Calculations on a free-standing (101) film of 5 cation layers cut from tetragonal (P42/nmc) ZrO2 (indexed on a 3.6 × 3.6 × 5.2 Å cell, in-plane lattice relaxed, with areas as cut, bare) with r2SCAN+rVV10 (remark: the same calculation in HSE06 missed its lab check; the k-mesh can miss a band edge) yield an E_vac − E_VBM(bulk) averaged over both surfaces of 7.73 eV.
Calculations on a free-standing (100) film of 8 cation layers cut from tetragonal (P42/nmc) HfO2 (indexed on a 3.6 × 3.6 × 5.2 Å cell, with 1 × (O replaced by NH) on each face per 37 Å² cell) with HSE06 on r2SCAN+rVV10 geometries (remark: not checked against measurements; the film left that phase as it relaxed, and what it became depends on the search; sensitive to the arrangement of H; the k-mesh can miss a band edge) yield a mean ionization potential (IP) of the top and bottom surfaces of 5.89 eV, an E_vac − E_CBM averaged over both faces of 1.11 eV and a calculated energy band gap (counting any surface states) of 4.8 eV.
With HSE06 on r2SCAN+rVV10 geometries, we obtain for a free-standing (001) film of 2 cation layers cut from antipolar orthorhombic (Pbca) Hf0.5Zr0.5O2 (indexed on a 10.0 × 5.2 × 5.1 Å cell, Hf and Zr in alternate planes, bare) (remark: not checked against measurements; the film left that phase as it relaxed, and what it became depends on the search; the k-mesh can miss a band edge) a depth of the valence band maximum below the higher of the two surface vacuum levels of 8.54 eV, an ionization potential (IP) at the face with the lower vacuum level of 7.84 eV, a higher-vacuum-level-side electron affinity of 3.24 eV, a χ (surface with lower E_vac) of 2.53 eV and a calculated energy band gap (counting any surface states) of 5.3 eV.